DFT results

Compound	Symmetry	System	Method	Remark	Result
orthorhombic Al4RhNi2Co	Pmmm, orthorhombic	-	SevenNet-l3i5 (machine-learned potential)	-	G_VRH 50.11 GPa; VRH Young's modulus 136.9 GPa
tetragonal Fe2Ti2Ba2As4O	I4/mmm, tetragonal	(001)-plane biaxial strain: +1.2%	rSCAN	doubtful	density of states N(E) averaged over approximately EF ± 0.4 eV 0.620 states/eV per atom
rock-salt YSe	Fm-3m, cubic	(001)-plane biaxial strain: -3%	PBE	-	density of states N(E) averaged over approximately EF ± 0.2 eV 0.480 states/eV per atom; mean Fermi speed 8.435 10⁵ m/s; E_strain 31.48 meV per atom; average of the two in-plane principal stresses (tension taken as positive) -7.627 GPa
HgZnS2	R3m	-	PBEsol	-	V/N 22.2 A^3/atom